First-principles data

[PET-OMat-S (machine-learned potential)] Co1 Ru1 (P4/nmm, tetragonal): formation energy = 0.16 eV/atom
[GGA-PBEsol] Hf1 O2 Zr1 (P321, trigonal): formation energy = -2.80 eV/atom